First-principles data

cubic CsK2AsTe3 (space group No. 198), temperature: 300 by Boltzmann equation in PET-MAD, on a structure that the potential relaxed and DFT didn't -> coherence fraction κ_C/κ_L at 300 K (MLIP, BTE) 31.42 %, fraction of the scattering of heat-carrying phonons arising from four-phonon (4ph) processes at 300 K in a Boltzmann transport calculation with a machine learning interatomic potential (MLIP) 11.9 %, phonon MFP at 50% of cumulative κ_L at 300 K from the Boltzmann transport equation with an MLIP 13.6 nm, lattice thermal conductivity along the a axis at 300 K from the Boltzmann transport equation with a machine learning interatomic potential 0.27 W/mK, b-axis lattice thermal conductivity at 300 K (machine-learned interatomic potential, phonon BTE) 0.27 W/mK, c-axis phonon thermal conductivity κ_ph at T = 300 K (Boltzmann transport equation, MLFF) 0.27 W/mK
trigonal CuScSe2 (space group No. 156), temperature: 300 by Boltzmann equation in PET-MAD, on a structure that the potential relaxed and DFT didn't -> coherence fraction κ_C/κ_L at 300 K (MLIP, BTE) 3.00 %, fraction of the scattering of heat-carrying phonons arising from four-phonon (4ph) processes at 300 K in a Boltzmann transport calculation with a machine learning interatomic potential (MLIP) 9.0 %, phonon MFP at 50% of cumulative κ_L at 300 K from the Boltzmann transport equation with an MLIP 45.2 nm, lattice thermal conductivity along the a axis at 300 K from the Boltzmann transport equation with a machine learning interatomic potential 4.34 W/mK, b-axis lattice thermal conductivity at 300 K (machine-learned interatomic potential, phonon BTE) 4.34 W/mK, c-axis phonon thermal conductivity κ_ph at T = 300 K (Boltzmann transport equation, MLFF) 3.00 W/mK
orthorhombic VSbO4 (space group No. 29), temperature: 300 by Boltzmann equation in PET-MAD, on a structure that the potential relaxed and DFT didn't -> coherence fraction κ_C/κ_L at 300 K (MLIP, BTE) 31.66 %, fraction of the scattering of heat-carrying phonons arising from four-phonon (4ph) processes at 300 K in a Boltzmann transport calculation with a machine learning interatomic potential (MLIP) 12.9 %, phonon MFP at 50% of cumulative κ_L at 300 K from the Boltzmann transport equation with an MLIP 7.4 nm, lattice thermal conductivity along the a axis at 300 K from the Boltzmann transport equation with a machine learning interatomic potential 1.13 W/mK, b-axis lattice thermal conductivity at 300 K (machine-learned interatomic potential, phonon BTE) 1.37 W/mK, c-axis phonon thermal conductivity κ_ph at T = 300 K (Boltzmann transport equation, MLFF) 1.14 W/mK
tetragonal AgCu2In3Se2S4 (space group No. 115), temperature: 300 by Boltzmann equation in PET-MAD, on a structure that the potential relaxed and DFT didn't -> coherence fraction κ_C/κ_L at 300 K (MLIP, BTE) 6.00 %, fraction of the scattering of heat-carrying phonons arising from four-phonon (4ph) processes at 300 K in a Boltzmann transport calculation with a machine learning interatomic potential (MLIP) 20.0 %, phonon MFP at 50% of cumulative κ_L at 300 K from the Boltzmann transport equation with an MLIP 20.4 nm, lattice thermal conductivity along the a axis at 300 K from the Boltzmann transport equation with a machine learning interatomic potential 2.35 W/mK, b-axis lattice thermal conductivity at 300 K (machine-learned interatomic potential, phonon BTE) 2.35 W/mK, c-axis phonon thermal conductivity κ_ph at T = 300 K (Boltzmann transport equation, MLFF) 1.19 W/mK
cubic RbGaGe10Si6 (space group No. 216), temperature: 300 by Boltzmann equation in PET-MAD, on a structure that the potential relaxed and DFT didn't -> coherence fraction κ_C/κ_L at 300 K (MLIP, BTE) 2.75 %, fraction of the scattering of heat-carrying phonons arising from four-phonon (4ph) processes at 300 K in a Boltzmann transport calculation with a machine learning interatomic potential (MLIP) 10.7 %, phonon MFP at 50% of cumulative κ_L at 300 K from the Boltzmann transport equation with an MLIP 174.9 nm, lattice thermal conductivity along the a axis at 300 K from the Boltzmann transport equation with a machine learning interatomic potential 5.14 W/mK, b-axis lattice thermal conductivity at 300 K (machine-learned interatomic potential, phonon BTE) 5.14 W/mK, c-axis phonon thermal conductivity κ_ph at T = 300 K (Boltzmann transport equation, MLFF) 5.14 W/mK
TlAg2LaO4 (space group P-3m1), temperature: 300, grain: 50 by Boltzmann equation in PET-MAD, on a structure that the potential relaxed and DFT didn't -> coherence fraction κ_C/κ_L at 300 K (MLIP, BTE) 7.08 %, fraction of the scattering of heat-carrying phonons arising from four-phonon (4ph) processes at 300 K in a Boltzmann transport calculation with a machine learning interatomic potential (MLIP) 7.1 %, phonon MFP at 50% of cumulative κ_L at 300 K from the Boltzmann transport equation with an MLIP 9.1 nm, lattice thermal conductivity along the a axis at 300 K from the Boltzmann transport equation with a machine learning interatomic potential 2.70 W/mK, b-axis lattice thermal conductivity at 300 K (machine-learned interatomic potential, phonon BTE) 2.70 W/mK, c-axis phonon thermal conductivity κ_ph at T = 300 K (Boltzmann transport equation, MLFF) 3.24 W/mK
WTe3O12 (space group R-3), temperature: 300 by Boltzmann equation in PET-MAD, on a structure that the potential relaxed and DFT didn't -> coherence fraction κ_C/κ_L at 300 K (MLIP, BTE) 3.00 %, fraction of the scattering of heat-carrying phonons arising from four-phonon (4ph) processes at 300 K in a Boltzmann transport calculation with a machine learning interatomic potential (MLIP) 3.0 %, phonon MFP at 50% of cumulative κ_L at 300 K from the Boltzmann transport equation with an MLIP 68.0 nm, lattice thermal conductivity along the a axis at 300 K from the Boltzmann transport equation with a machine learning interatomic potential 26.60 W/mK, b-axis lattice thermal conductivity at 300 K (machine-learned interatomic potential, phonon BTE) 26.60 W/mK, c-axis phonon thermal conductivity κ_ph at T = 300 K (Boltzmann transport equation, MLFF) 35.40 W/mK
zincblende MgSe, temperature: 300, grain: 20 by Boltzmann equation in PET-MAD, on a structure that the potential relaxed and DFT didn't -> coherence fraction κ_C/κ_L at 300 K (MLIP, BTE) 1.03 %, fraction of the scattering of heat-carrying phonons arising from four-phonon (4ph) processes at 300 K in a Boltzmann transport calculation with a machine learning interatomic potential (MLIP) 15.6 %, phonon MFP at 50% of cumulative κ_L at 300 K from the Boltzmann transport equation with an MLIP 82.1 nm, lattice thermal conductivity along the a axis at 300 K from the Boltzmann transport equation with a machine learning interatomic potential 24.75 W/mK, b-axis lattice thermal conductivity at 300 K (machine-learned interatomic potential, phonon BTE) 24.75 W/mK, c-axis phonon thermal conductivity κ_ph at T = 300 K (Boltzmann transport equation, MLFF) 24.75 W/mK
tetragonal Be2BPN4 (space group No. 82), temperature: 300 by Boltzmann equation in PET-MAD, on a structure that the potential relaxed and DFT didn't -> coherence fraction κ_C/κ_L at 300 K (MLIP, BTE) 0.03 %, fraction of the scattering of heat-carrying phonons arising from four-phonon (4ph) processes at 300 K in a Boltzmann transport calculation with a machine learning interatomic potential (MLIP) 1.7 %, phonon MFP at 50% of cumulative κ_L at 300 K from the Boltzmann transport equation with an MLIP 210.0 nm, lattice thermal conductivity along the a axis at 300 K from the Boltzmann transport equation with a machine learning interatomic potential 256.99 W/mK, b-axis lattice thermal conductivity at 300 K (machine-learned interatomic potential, phonon BTE) 256.99 W/mK, c-axis phonon thermal conductivity κ_ph at T = 300 K (Boltzmann transport equation, MLFF) 263.94 W/mK
VCoSn (space group F-43m), temperature: 300 by Boltzmann equation in PET-MAD, on a structure that the potential relaxed and DFT didn't -> coherence fraction κ_C/κ_L at 300 K (MLIP, BTE) 1.38 %, fraction of the scattering of heat-carrying phonons arising from four-phonon (4ph) processes at 300 K in a Boltzmann transport calculation with a machine learning interatomic potential (MLIP) 12.6 %, phonon MFP at 50% of cumulative κ_L at 300 K from the Boltzmann transport equation with an MLIP 37.1 nm, lattice thermal conductivity along the a axis at 300 K from the Boltzmann transport equation with a machine learning interatomic potential 16.86 W/mK, b-axis lattice thermal conductivity at 300 K (machine-learned interatomic potential, phonon BTE) 16.86 W/mK, c-axis phonon thermal conductivity κ_ph at T = 300 K (Boltzmann transport equation, MLFF) 16.86 W/mK
orthorhombic Y2Cu2O5 (space group No. 62), temperature: 300 by Boltzmann equation in PET-OMat, on a structure that the potential relaxed and DFT didn't -> coherence fraction κ_C/κ_L at 300 K (MLIP, BTE) 14.34 %, fraction of the scattering of heat-carrying phonons arising from four-phonon (4ph) processes at 300 K in a Boltzmann transport calculation with a machine learning interatomic potential (MLIP) 6.8 %, phonon MFP at 50% of cumulative κ_L at 300 K from the Boltzmann transport equation with an MLIP 43.2 nm, lattice thermal conductivity along the a axis at 300 K from the Boltzmann transport equation with a machine learning interatomic potential 3.03 W/mK, b-axis lattice thermal conductivity at 300 K (machine-learned interatomic potential, phonon BTE) 3.56 W/mK, c-axis phonon thermal conductivity κ_ph at T = 300 K (Boltzmann transport equation, MLFF) 3.03 W/mK
tetragonal CdZnSb4 (space group No. 76), temperature: 300 by Boltzmann equation in PET-MAD, on a structure that the potential relaxed and DFT didn't -> coherence fraction κ_C/κ_L at 300 K (MLIP, BTE) 2.34 %, fraction of the scattering of heat-carrying phonons arising from four-phonon (4ph) processes at 300 K in a Boltzmann transport calculation with a machine learning interatomic potential (MLIP) 9.8 %, phonon MFP at 50% of cumulative κ_L at 300 K from the Boltzmann transport equation with an MLIP 161.5 nm, lattice thermal conductivity along the a axis at 300 K from the Boltzmann transport equation with a machine learning interatomic potential 3.97 W/mK, b-axis lattice thermal conductivity at 300 K (machine-learned interatomic potential, phonon BTE) 3.97 W/mK, c-axis phonon thermal conductivity κ_ph at T = 300 K (Boltzmann transport equation, MLFF) 3.10 W/mK